According to r2SCAN, ordered Cd$_{0.5}$Zn$_{0.5}$GeAs$_2$ (No. 82) has a field gradient Vzz at As of -17.99 10²¹ V/m², an asymmetry η of the gradient at As of 0.74, a quadrupole resonance frequency of ⁷⁵As of 73.6 MHz and a quadrupole coupling of ⁷⁵As of 135.3 MHz.
At the r2SCAN+rVV10 level, Rb$_2$SnAs$_2$O$_6$ (No. 166) (element: As) shows a field gradient Vzz at As of -25.46 10²¹ V/m², an asymmetry η of the gradient at As of 0.00, a quadrupole coupling of ⁷⁵As of 191.5 MHz and a quadrupole resonance frequency of ⁷⁵As of 95.7 MHz.